Simulation summary

Calculations on an ordered monolayer of the phosphonic acid C11H23O3P (R-PO(OH)2 → RPO3H* + H*, R = undec-10-enyl, H* on a surface anion) on pristine (101) face of TiO$_{2}$ in the anatase structure (molecular coverage 5.17 nm⁻², 2 per periodic cell) with r²SCAN+rVV10 on rev-vdW-DF2 geometries (remark: not checked against measurements; protons moved, so the layer isn't quite the equation's product) yield a reaction energy per molecule relative to the uncoated surface and gas-phase molecules (negative = favorable) of -2.86 eV.

With BEEF-vdW on rev-vdW-DF2 geometries, we obtain for an ordered monolayer of the alkyne C8H6 (R-C≡CH → RCC* + ½ H2, R = phenyl) on clean Al(111) single-crystal surface (molecular coverage 4.15 nm⁻², 2 per periodic cell) (remark: not checked against measurements; a thicker slab binds a little more weakly) a reaction energy per molecule relative to the uncoated surface and gas-phase molecules (negative = favorable) of -0.70 eV.

Calculations on an ordered monolayer of the carboxylic acid C12H22O2 (R-COOH → RCOO* + ½ H2, R = undec-10-enyl) on unmodified RuAl (110) surface (molecular coverage 3.19 nm⁻², 2 per periodic cell) with BEEF-vdW on rev-vdW-DF2 geometries (remark: not checked against measurements; r2SCAN+rVV10's magnetism here may be an artefact) yield a reaction energy per molecule relative to the uncoated surface and gas-phase molecules (negative = favorable) of -1.66 eV and a work function of the unfunctionalized surface of 4.91 eV.

With optB88-vdW on rev-vdW-DF2 geometries, we obtain for an ordered monolayer of the aminosilane C16H21NSi (O-H* + R-SiMe2(NMe2) → O-SiMe2R* + HNMe2, R = biphenyl-4-yl) on 4H-SiC (0001) bearing a single OH on each uppermost Si atom (molecular coverage 2.44 nm⁻², 1 per periodic cell) (remark: not checked against measurements; on the hexagonally stacked one of this polytype's two terraces) a reaction energy per molecule relative to the uncoated surface and gas-phase molecules (negative = favorable) of -0.76 eV.

With rev-vdW-DF2, we obtain for an ordered monolayer of the alcohol C10H5F17O (R-OH → RO* + ½ H2, R = 1H,1H,2H,2H-perfluorodecyl) on bare Rh(111) (3.22 molecules per nm², 2 per cell) (remark: not checked against measurements) a reaction energy per molecule relative to the uncoated surface and gas-phase molecules (negative = favorable) of -0.94 eV, a ΔE$_{rxn}$ per unit area (vs uncoated surface + gas, negative if exothermic) of -3.0 eV/nm² and a work function of the unfunctionalized surface of 5.45 eV.

Calculations on an ordered monolayer of the carboxylic acid C3H6O2 (R-COOH → RCOO* + ½ H2, R = ethyl) on clean Ta(110) single-crystal surface (molecular coverage 4.35 nm⁻², 1 per periodic cell) with optB88-vdW on rev-vdW-DF2 geometries (remark: not checked against measurements; a carboxylate has bent over, and binds through its carbon too) yield a reaction energy per molecule relative to the uncoated surface and gas-phase molecules (negative = favorable) of -3.47 eV.

Calculations on an ordered monolayer of the carboxylic acid C3H6O2 (R-COOH → RCOO* + ½ H2, R = ethyl) on clean Pt(111) single-crystal surface (molecular coverage 5 nm⁻², 1 per periodic cell) with BEEF-vdW on rev-vdW-DF2 geometries (remark: not checked against measurements) yield a reaction energy per molecule relative to the uncoated surface and gas-phase molecules (negative = favorable) of -0.04 eV and a work function of the unfunctionalized surface of 5.92 eV.

Calculations on an ordered monolayer of the thiol C6HF5S (R-SH → RS* + ½ H2, R = pentafluorophenyl) on clean Ni(111) single-crystal surface (molecular coverage 2.75 nm⁻², 1 per periodic cell) with r²SCAN+rVV10 on rev-vdW-DF2 geometries (remark: not checked against measurements; a lower structure may have been missed) yield a reaction energy per molecule relative to the uncoated surface and gas-phase molecules (negative = favorable) of -2.17 eV.

With r²SCAN+rVV10 on rev-vdW-DF2 geometries, we obtain for an ordered monolayer of the carboxylic acid C7H6O2 (R-COOH → RCOO* + H*, R = phenyl, H* on a surface anion) on uncoated hexagonal La$_{2}$O$_{3}$ (0001) (molecular coverage 4.99 nm⁻², 2 per periodic cell) (remark: not checked against measurements; includes a rearrangement of the surface) a reaction energy per molecule relative to the uncoated surface and gas-phase molecules (negative = favorable) of -2.48 eV.

With rev-vdW-DF2, we obtain for an ordered monolayer of the phosphonic acid C12H11O3P (R-PO(OH)2 → RPO3H* + ½ H2, R = biphenyl-4-yl) on clean Co(0001) single-crystal surface (molecular coverage 3.81 nm⁻², 2 per periodic cell) (remark: not checked against measurements) a reaction energy per molecule relative to the uncoated surface and gas-phase molecules (negative = favorable) of -2.27 eV, a ΔE$_{rxn}$ per unit area (vs uncoated surface + gas, negative if exothermic) of -8.6 eV/nm² and a work function of the unfunctionalized surface of 5.23 eV.

With optB88-vdW on rev-vdW-DF2 geometries, we obtain for an ordered monolayer of the amine C10H6F17N (R-NH2 → RNH2*, R = 1H,1H,2H,2H-perfluorodecyl) on bare tetragonal SrTiO3(001), SrO-ended (molecular coverage 1.65 nm⁻², 1 per periodic cell) (remark: not checked against measurements) a reaction energy per molecule relative to the uncoated surface and gas-phase molecules (negative = favorable) of -1.95 eV.

Calculations on an ordered monolayer of the phosphonic acid C12H27O3P (R-PO(OH)2 → RPO3H* + ½ H2, R = dodecyl) on bare Ru(0001) (4.54 molecules per nm², 2 per cell) with BEEF-vdW on rev-vdW-DF2 geometries (remark: not checked against measurements) yield a reaction energy per molecule relative to the uncoated surface and gas-phase molecules (negative = favorable) of -2.08 eV and a work function of the unfunctionalized surface of 5.23 eV.

With r²SCAN+rVV10 on rev-vdW-DF2 geometries, we obtain for an ordered monolayer of the alcohol C10H5F17O (R-OH → RO* + H*, R = 1H,1H,2H,2H-perfluorodecyl, H* on a surface anion) on unmodified AlN (10-10) surface (molecular coverage 2.59 nm⁻², 2 per periodic cell) (remark: not checked against measurements) a reaction energy per molecule relative to the uncoated surface and gas-phase molecules (negative = favorable) of -4.30 eV.

Calculations on an ordered monolayer of the amine C18H39N (R-NH2 → RNH2*, R = octadecyl) on clean Au(111) single-crystal surface (molecular coverage 5.49 nm⁻², 2 per periodic cell) with r²SCAN+rVV10 on rev-vdW-DF2 geometries (remark: not checked against measurements; without the herringbone reconstruction; not every molecule is bonded to the surface) yield a reaction energy per molecule relative to the uncoated surface and gas-phase molecules (negative = favorable) of -2.16 eV.

Calculations on an ordered monolayer of the carboxylic acid C13H10O2 (R-COOH → RCOO* + H*, R = biphenyl-4-yl, H* on a surface anion) on wurtzite ZnO, clean (10-10) surface (molecular coverage 3.98 nm⁻², 2 per periodic cell) with optB88-vdW on rev-vdW-DF2 geometries (remark: not checked against measurements) yield a reaction energy per molecule relative to the uncoated surface and gas-phase molecules (negative = favorable) of -3.12 eV.

Calculations on an ordered monolayer of the thiol C18H38S (R-SH → RS* + ½ H2, R = octadecyl) on bare θ-TaN(0001), ending in Ta (5.38 molecules per nm², 2 per cell) with rev-vdW-DF2 (remark: not checked against measurements; the uncoated surface has a lower, rebuilt form) yield a reaction energy per molecule relative to the uncoated surface and gas-phase molecules (negative = favorable) of -4.15 eV and a ΔE$_{rxn}$ per unit area (vs uncoated surface + gas, negative if exothermic) of -22.3 eV/nm².

With optB88-vdW on rev-vdW-DF2 geometries, we obtain for an ordered monolayer of the thiol C2H6S (R-SH → RS* + ½ H2, R = ethyl) on bare Ir(111) (5.24 molecules per nm², 1 per cell) (remark: not checked against measurements; a thicker slab probably binds a little more strongly) a reaction energy per molecule relative to the uncoated surface and gas-phase molecules (negative = favorable) of -1.70 eV.

Calculations on an ordered monolayer of the sulfonic acid C12H26O3S (R-SO3H → RSO3* + H*, R = dodecyl, H* on a surface anion) on unmodified RuO$_{2}$ (110) surface (molecular coverage 5.1 nm⁻², 2 per periodic cell) with r²SCAN+rVV10 on rev-vdW-DF2 geometries (remark: not checked against measurements; r2SCAN+rVV10's magnetism here may be an artefact; not every molecule is bonded to the surface; protons moved, so the layer isn't quite the equation's product; without spin, though the layer may be magnetic) yield a reaction energy per molecule relative to the uncoated surface and gas-phase molecules (negative = favorable) of -3.09 eV.

With rev-vdW-DF2, we obtain for an ordered monolayer of the sulfonic acid C10H5F17O3S (R-SO3H → RSO3* + ½ H2, R = 1H,1H,2H,2H-perfluorodecyl) on unmodified TiN (100) surface (molecular coverage 3.2 nm⁻², 2 per periodic cell) (remark: not checked against measurements) a reaction energy per molecule relative to the uncoated surface and gas-phase molecules (negative = favorable) of -3.32 eV, a ΔE$_{rxn}$ per unit area (vs uncoated surface + gas, negative if exothermic) of -10.6 eV/nm² and a work function of the unfunctionalized surface of 3.18 eV.

Calculations on an ordered monolayer of the phosphonic acid C6H7O3P (R-PO(OH)2 → RPO3H* + H*, R = phenyl, H* on a surface anion) on bare rutile GeO$_{2}$(110) (molecular coverage 2.8 nm⁻², 1 per periodic cell) with rev-vdW-DF2 (remark: not checked against measurements; sensitive to the slab's thickness) yield a reaction energy per molecule relative to the uncoated surface and gas-phase molecules (negative = favorable) of -3.25 eV and a ΔE$_{rxn}$ per unit area (vs uncoated surface + gas, negative if exothermic) of -9.1 eV/nm².

With rev-vdW-DF2, we obtain for an ordered monolayer of the thiol C6HF5S (R-SH → RS* + ½ H2, R = pentafluorophenyl) on clean W(110) single-crystal surface (molecular coverage 3.54 nm⁻², 2 per periodic cell) (remark: not checked against measurements; a packing with broken molecules is lower, so the layer may not last) a reaction energy per molecule relative to the uncoated surface and gas-phase molecules (negative = favorable) of -2.62 eV and a ΔE$_{rxn}$ per unit area (vs uncoated surface + gas, negative if exothermic) of -9.3 eV/nm².